Computed values

1. Ta₃Ru₂ [R-3m]: r2SCAN meta-GGA average volume per atom 16 Å3/atom